{"compound": "InCuLu", "space_group": "P31m, #157", "system": "substitutional Ca impurity at the Lu site (Ca_{Lu}), 1 in every 9 substituted", "method": "PBEsol", "substitution energy E_sub [eV]": 0.4}
{"compound": "Nb5TaAs2P4", "space_group": "P1, #1", "system": "substitutional W impurity at the Ta site (W_{Ta}), 1 in every 4 substituted", "method": "HSE06", "remark": "doubtful: the cell isn't fully relaxed", "substitution energy E_sub [eV]": 1.3}
{"compound": "Ag2AuSr", "space_group": "R3m, #160", "system": "substitutional Cd impurity at the Ag site (Cd_{Ag}) (10-fold site), 1 in every 16 substituted", "method": "PET-OMat-S (machine-learned potential)", "substitution energy E_sub [eV]": -0.1}
{"compound": "potassium plumbite (K2PbO2)", "space_group": "P-1, #2", "system": "substitutional N impurity at the O site (N_{O}) (site 1 of 4), 1 in every 16 substituted", "method": "HSE06", "substitution energy E_sub [eV]": 5.0}
{"compound": "In9LaCa2", "space_group": "P4/mmm, #123", "system": "substitutional Hg impurity at the In site (Hg_{In}) (site 4 of 4), 1 in every 18 substituted", "method": "PBEsol", "substitution energy E_sub [eV]": 0.0}
{"compound": "CuZrGeAs", "space_group": "P4/nmm, #129", "system": "substitutional Zn impurity at the Cu site (Zn_{Cu}), 1 in every 8 substituted", "method": "r²SCAN", "remark": "doubtful", "substitution energy E_sub [eV]": 0.5}
{"compound": "strontium aluminum niobate (Sr2AlNbO6)", "space_group": "Fm-3m, #225", "system": "substitutional Ga impurity at the Al site (Ga_{Al}), 1 in every 4 substituted", "method": "r²SCAN", "substitution energy E_sub [eV]": 3.3}
{"compound": "Sn4ZrS10", "system": "substitutional P impurity at the S site (P_{S}) (site 2 of 5) in a sheet, 1 in every 20 substituted", "method": "optB88-vdW", "remark": "doubtful: it includes the strain energy of another functional's geometry", "substitution energy E_sub [eV]": 2.3}
{"compound": "Ga3Zn3Zr2", "space_group": "Pmmm, #47", "system": "substitutional Tl impurity at the Ga site (Tl_{Ga}) (next to 2 Ga, 6 Zn and 4 Zr), 1 in every 12 substituted", "method": "r²SCAN", "substitution energy E_sub [eV]": 1.2}
{"compound": "BiAg2O3", "space_group": "Pnn2, #34", "system": "substitutional Br impurity at the O site (Br_{O}) (site 1 of 3), 1 in every 12 substituted", "method": "r²SCAN", "substitution energy E_sub [eV]": 0.3}
{"compound": "Cr3Si-type AlMo3", "system": "substitutional Pb impurity at the Mo site (Pb_{Mo}), 1 in every 24 substituted", "method": "PET-OMAD-S (machine-learned potential)", "substitution energy E_sub [eV]": 3.4}
{"compound": "YTi2Co2", "space_group": "I4/mmm", "system": "Fe substituting for Co, 1 in 10", "method": "PBEsol", "substitution energy E_sub [eV]": 0.4}
{"compound": "PtSi3As2", "space_group": "P1, #1", "system": "substitutional Ge impurity at the Si site (Ge_{Si}) (site 1 of 6), 1 in every 18 substituted", "method": "PET-OMat-S (machine-learned potential)", "substitution energy E_sub [eV]": 0.2}
{"compound": "C15 Cr2Nb", "space_group": "Fd-3m, #227", "system": "substitutional Ir impurity at the Cr site (Ir_{Cr}), 1 in every 16 substituted", "method": "r²SCAN", "substitution energy E_sub [eV]": -1.2}
{"compound": "Y4AsSe3", "space_group": "I4/mmm, #139", "system": "substitutional N impurity at the Se site (N_{Se}) (site 1 of 2), 1 in every 12 substituted", "method": "PET-OMat-S (machine-learned potential)", "substitution energy E_sub [eV]": 0.8}
{"compound": "GaInAsSb", "space_group": "P-4m2, #115", "system": "substitutional Sn impurity at the As site (Sn_{As}) (next to 4 Ga), 1 in every 8 substituted", "method": "LDA", "remark": "doubtful: it includes the strain energy of another functional's geometry", "substitution energy E_sub [eV]": 0.7}
{"compound": "magnesium germanium phosphide (MgGeP2)", "space_group": "I-42d, #122", "system": "substitutional Au impurity at the Mg site (Au_{Mg}), 1 in every 10 substituted", "method": "PBEsol", "substitution energy E_sub [eV]": 1.5}
{"compound": "stannite HgCu2SiTe4", "system": "substitutional Sn impurity at the Cu site (Sn_{Cu}), 1 in every 8 substituted", "method": "r²SCAN+rVV10", "substitution energy E_sub [eV]": 1.9}
{"compound": "TeAsI", "space_group": "C2/m, #12", "system": "substitutional Sb impurity at the As site (Sb_{As}), 1 in every 12 substituted", "method": "vdW-DF3-opt2", "remark": "doubtful: it includes the strain energy of another functional's geometry", "substitution energy E_sub [eV]": -0.3}
{"compound": "Al7AgCa2", "space_group": "C222, #21", "system": "substitutional Zn impurity at the Al site (Zn_{Al}) (site 4 of 5), 1 in every 21 substituted", "method": "PBEsol", "substitution energy E_sub [eV]": -0.3}
{"compound": "GaInSb2", "space_group": "Pmn2_1, #31", "system": "substitutional Al impurity at the In site (Al_{In}) (site 2 of 2), 1 in every 8 substituted", "method": "SevenNet-l3i5 (machine-learned potential)", "substitution energy E_sub [eV]": -0.1}
{"compound": "Ta3Ru", "space_group": "Fm-3m", "system": "Fe substituting for Ru, 1 in 8", "method": "PET-OMat-S (machine-learned potential)", "substitution energy E_sub [eV]": 1.0}
{"compound": "Al3GaInN5", "space_group": "Cm, #8", "system": "substitutional C impurity at the N site (C_{N}) (next to 2 Al, 1 Ga and 1 In), 1 in every 15 substituted", "method": "BLYP", "remark": "doubtful: it includes the strain energy of another functional's geometry", "substitution energy E_sub [eV]": 3.4}
{"compound": "Sc7NiCl12", "space_group": "R-3", "system": "Ca substituting for Sc (next to 6 Cl), 1 in 14", "method": "PBEsol", "substitution energy E_sub [eV]": -1.4}